Simulation summary

amorphous In-Ga-Zn-O (In:Ga:Zn = 1:2:1), O atom (neighbours Ga at 1.86 Å (which has 4 O), Ga at 1.86 Å (5 O), In at 2.25 Å (6 O)), defect-free, melt-quenched sample 7 by HSE06 ΔSCF on r²SCAN geometries (remark: not checked against measurements; a learned potential made the glass) → core-level O 1s binding-energy shift (relative to its element's mean in the defect-free film) -0.21 eV
amorphous In-Ga-Zn-O (In:Ga:Zn = 10:1:1), O atom (neighbours Ga at 1.88 Å (which has 3 O), In at 2.10 Å (5 O), In at 2.14 Å (5 O); 2.59 Å from the defect) at an O vacancy with one H 2.7 Å away (charge -1; as H on metal; the missing O was bonded to 3 In; the metals nearest to the vacant site are Ga at 1.6 Å, In at 2.1 Å, In at 2.1 Å, In at 2.2 Å and In at 3.9 Å) by HSE06 ΔSCF on r²SCAN geometries (remark: not checked against measurements; a learned potential made the glass; it may ionize in a larger cell; metals trap two of the electrons, and in HSE06 such forms are almost never as stable as charge +1; without the cell's charged background, about 0.2 eV higher per unit of positive charge) → core-level O 1s binding-energy shift (relative to its element's mean in the defect-free film) -0.42 eV